{"formula": "adlayer of EtCp on Ni-terminated δ-Ni2Si(100) (axes b < a < c)", "case": "A = 1.05 nm²", "xc": "rev-vdW-DF2", "Φ at 3.8 adsorbates per nm² [eV]": 4.09, "layer-averaged Bader charge of the adsorbates at a surface density of 3.8 nm⁻² [e]": -0.37, "Φ at 4.8 adsorbates per nm² [eV]": 4.07, "layer-averaged Bader charge of the adsorbates at a surface density of 4.8 nm⁻² [e]": -0.30}
{"formula": "the gas-phase dissociative ionization e⁻ + pyridazine → C4H3N2 (SMILES [c]1ccnnc1) + H⁺ + 2 e⁻", "xc": "PBE0-D3(BJ)//ωB97X-D3(BJ)", "thermochemical onset at 0 K [eV]": 18.24}